Within B1WC, In4Sb3P (space group Cm) (on the lattice of In4As3P) is found to have a calculated band gap of 0.97 eV. AsGd2N (space group No. 123) was studied in r2SCAN, where its lowest optical phonon at the zone centre (negative if imaginary) equals -176.2 cm⁻¹. Within TM, Ni6SbSi (space group No. 123) is found to have a volume of 11.4 Å³ per atom. Within rMGGAC, AsNaSr (space group No. 216) (remark: doubtful) is found to have a mean electron mass of 0.23 electron masses. Sn2YZn (space group No. 129) (biaxial ε_∥ = -1%, (001) plane) was studied in MACE-MPA-0 (machine-learned potential), where its volume equals 23.3 Å³ per atom. Ge2N2O (space group No. 36) was studied in revPBE0, where its calculated band gap equals 5.24 eV. Within BEEF-vdW, 3R-MoS2 (space group R3m) (-1.5% uniaxial strain along [11-20]) is found to have an energy relative to the unstrained cell of 2.738 meV/atom and a uniaxial stress, positive in tension of -2.912 GPa. Within MS2, TiNbC2 (space group R-3m) is found to have a density of states within about 0.2 eV of the Fermi level of 0.306 states/eV per atom and a mean Fermi velocity of 6.448 10⁵ m/s. AuPt2 (space group No. 12) (lattice parameters set to AuCu2 values) was studied in r2SCAN (remark: doubtful), where its density of states within about 0.4 eV of the Fermi level equals 0.804 states/eV per atom. Within r2SCAN, CaN2Zr (space group No. 166) is found to have a lattice constant a of 3.314 Å, a lattice constant c of 16.82 Å, a density of 4.961 g/cm³, a mean distance to the nearest neighbour of 2.318 Å, a shortest distance from N to its first shell of neighbours of 2.259 Å and a longest distance from N to its first shell of neighbours of 2.495 Å. O3Sr2Zn (space group No. 71) was studied in PBEsol, where its bulk modulus equals 102 GPa. O4ScTa (space group No. 15) was studied in r2SCAN, where its lattice constant a equals 6.764 Å, its lattice constant b equals 10.61 Å, its lattice constant c equals 4.931 Å, its density equals 7.294 g/cm³, its mean distance to the nearest neighbour equals 1.938 Å and its β of the conventional cell equals 131.7 °. BaMg (space group No. 123) was studied in r2SCAN+D4, where its density of states within about 0.2 eV of the Fermi level equals 0.823 states/eV per atom and its mean Fermi velocity equals 5.283 10⁵ m/s. Within r2SCAN, La2Sc2Sn2N (space group I4/mmm) (on the lattice of La2Sc2Ge2N) is found to have a resistivity at 300 K of 101.9 μΩ cm. MoSiTa2 (space group No. 40) was studied in PBEsol (remark: without LO-TO splitting), where its top optical phonon equals 300 cm⁻¹. Within HSE06, FrN2Nb (space group No. 227) is found to have a calculated smallest direct gap of 2.585 eV.